DFT results

We ran TM on MgFeCr4O8 (Imm2) and found that its density of states within about 0.4 eV of the Fermi level is 0.202 states/eV per atom, its spin polarisation near the Fermi level is -99.92 % and its largest spin moment on one atom is 3.422 μB.
When a Mg dopant on an In site ($\mathrm{Mg_{In}}$) (6-fold site) in In3 Pt2 (P-3m1) (1 in every 18 substituted) is calculated with hybrid DFT (HSE06), the density of states within about 0.4 eV of the Fermi level is 0.203 states/eV per atom.
When a neutral Ga-on-Zn antisite ($\mathrm{Ga_{Zn}}$) in Al6 Ga3 Zn2 (R-3m) (44 atoms per supercell) is calculated with DFT (LDA), the density of states within about 0.4 eV of the Fermi level is 0.365 states/eV per atom.
We ran DFT (r2SCAN) on Cu6 Ni1 Rh1 (P4/mmm) and found that its density of states within about 0.4 eV of the Fermi level is 0.743 states/eV per atom.
We ran DFT (r2SCAN) on C1 Hf2 N2 Nb2 (Imm2) and found that its density of states within about 0.4 eV of the Fermi level is 0.387 states/eV per atom.
When Ta substituting for Mo (8-fold site) in Nb4Mo3Ru7 (P2/m) (1 in 6) is calculated with TASK, the density of states within about 0.4 eV of the Fermi level is 0.566 states/eV per atom.
When Zr substituting for Hf in HfSb2 (I4/mcm) (1 in 8) is calculated with GAM, the density of states within about 0.4 eV of the Fermi level is 0.412 states/eV per atom.
When a Ga dopant on a Ge site ($\mathrm{Ga_{Ge}}$) in Ba1 Ge2 Rh3 (Imma) (1 in every 12 substituted) is calculated with hybrid DFT (HSE06), the density of states within about 0.4 eV of the Fermi level is 0.322 states/eV per atom.
When Ti3Nb2Ru5 (P-1) is calculated with vdW-DF3-opt2, the density of states within about 0.4 eV of the Fermi level is 0.782 states/eV per atom.
When a Ru dopant on a Fe site ($\mathrm{Ru_{Fe}}$) in Fe3 Mg2 P1 (R-3m) (1 in every 12 substituted) is calculated with DFT (r2SCAN) (remark: not the ground state), the density of states within about 0.4 eV of the Fermi level is 0.599 states/eV per atom, the spin polarisation near the Fermi level is -39.53 %, the net spin moment of the cell is 23.16 μB and the largest spin moment on one atom is 2.357 μB.
When a Br dopant on a S site ($\mathrm{Br_{S}}$) (site 2 of 4) in Hf4 S4 Se1 Te3 (P3m1) (1 in every 12 substituted) is calculated with HSE06+D3(BJ), the density of states within about 0.4 eV of the Fermi level is 0.241 states/eV per atom.
We ran DFT (LDA) on a Cl dopant on a S site ($\mathrm{Cl_{S}}$) (site 2 of 4) in S6 Sn3 Te2 Zr1 (Cm) (1 in every 12 substituted) and found that its density of states within about 0.4 eV of the Fermi level is 0.246 states/eV per atom.
When a Sn dopant on a Ta site ($\mathrm{Sn_{Ta}}$) in S2 Ta1 (R-3m) (1 in every 8 substituted) is calculated with hybrid DFT (HSE06), the density of states within about 0.4 eV of the Fermi level is 0.389 states/eV per atom.
When a neutral In-on-Sc antisite ($\mathrm{In_{Sc}}$) in In1 Mg1 N1 Sc2 (P4/mmm) (30 atoms per supercell) is calculated with hybrid DFT (HSE06), the density of states within about 0.4 eV of the Fermi level is 0.142 states/eV per atom.
When a W dopant on a Sn site ($\mathrm{W_{Sn}}$) in Pt1 Se4 Sn1 (P-3m1) (1 in every 4 substituted) is calculated with DFT (LDA), the density of states within about 0.4 eV of the Fermi level is 0.330 states/eV per atom.
We ran HSE03 on a K dopant on an Y site ($\mathrm{K_{Y}}$) (15-fold site) in Mn5Si3-type Y$_{5}$Si$_{3}$ (1 in every 20 substituted) and found that its density of states within about 0.4 eV of the Fermi level is 0.499 states/eV per atom.
When Ag1 Ti2 (I4/mmm) is calculated with DFT-PBEsol, the density of states within about 0.4 eV of the Fermi level is 0.797 states/eV per atom.
We ran MS-PBEl on Ag1 Au9 In2 (P4/mmm) and found that its density of states within about 0.4 eV of the Fermi level is 0.317 states/eV per atom.
We ran vdW-DF2 on Fe1 Ga1 (R-3m) and found that its density of states within about 0.4 eV of the Fermi level is 0.786 states/eV per atom, its spin polarisation near the Fermi level is -29.66 % and its largest spin moment on one atom is 2.043 μB.
When Ag3 Ba1 O6 Sr2 (C2/m) is calculated with BEEF-vdW, the density of states within about 0.4 eV of the Fermi level is 0.213 states/eV per atom.
When a Fe dopant on a Ru site ($\mathrm{Fe_{Ru}}$) in H1 Ru1 (Fm-3m) (1 in every 16 substituted) is calculated with DFT-PBEsol, the density of states within about 0.4 eV of the Fermi level is 0.594 states/eV per atom, the spin polarisation near the Fermi level is 1.73 %, the net spin moment of the cell is 2.103 μB and the largest spin moment on one atom is 1.856 μB.
We ran HISS on a Ga dopant on a Cu site ($\mathrm{Ga_{Cu}}$) in Al2 Cu1 Ni1 Pt2 Ti2 (P-4m2) (1 in every 4 substituted) and found that its density of states within about 0.4 eV of the Fermi level is 0.346 states/eV per atom.
We ran rVV10 on Hf2ZrTaS8 (C2/m) and found that its density of states within about 0.4 eV of the Fermi level is 0.322 states/eV per atom.
We ran DFT (LDA) on a neutral Ti vacancy ($\mathrm{V_{Ti}}$) (14-fold site) in N2 Ti4 Zn1 (Cmcm) (42 atoms per supercell) and found that its density of states within about 0.4 eV of the Fermi level is 0.547 states/eV per atom.
We ran vdW-DF on Ba3SrMg8 (P3m1) and found that its density of states within about 0.4 eV of the Fermi level is 0.805 states/eV per atom.
When Ag substituting for Cu (site 3 of 4) in MgY3Cu8 (Cm) (1 in 24) is calculated with r2SCAN+SOC, the density of states within about 0.4 eV of the Fermi level is 0.560 states/eV per atom.
When α-Nb$_{3}$Br$_{8}$ is calculated with r2SCAN+D3(BJ), the density of states within about 0.4 eV of the Fermi level is 0.253 states/eV per atom.
When a neutral Ge vacancy ($\mathrm{V_{Ge}}$) in As1 Ge1 Sc4 Te2 (P2/m) (32 atoms per supercell) is calculated with r2SCAN+SOC, the density of states within about 0.4 eV of the Fermi level is 0.426 states/eV per atom.
When a neutral Ba vacancy ($\mathrm{V_{Ba}}$) in Al4 Ba2 Ga1 Si3 (P-4m2) (30 atoms per supercell) is calculated with vdW-DF3-opt2, the density of states within about 0.4 eV of the Fermi level is 0.303 states/eV per atom.
When a Nb dopant on a vanadium site ($\mathrm{Nb_{V}}$) in A15 V$_{3}$Pt (1 in every 24 substituted) is calculated with hybrid DFT (HSE06), the density of states within about 0.4 eV of the Fermi level is 0.786 states/eV per atom.
When TaMo11Ir4 (Immm) (close pair) is calculated with hybrid DFT (HSE06), the density of states within about 0.4 eV of the Fermi level is 0.833 states/eV per atom.
We ran MS-B86bl on a La dopant on a Sr site ($\mathrm{La_{Sr}}$) in Mg1 Pt2 Sr1 Zn1 (I-4m2) (1 in every 5 substituted) and found that its density of states within about 0.4 eV of the Fermi level is 0.382 states/eV per atom.